Simulation summary

- half-Heusler NbRuSb [F-43m], start: r²SCAN: GW (G0W0@r²SCAN) computed energy gap 0.59 eV